DFT results

Task: estimate the PBE result for Na4Br3F (Pm-3m) (remark: doubtful: the cell and its end members may not have kept one structure).
Answer: enthalpy of mixing ΔH_mix from the Fm-3m end members NaF and NaBr 117.7 meV/atom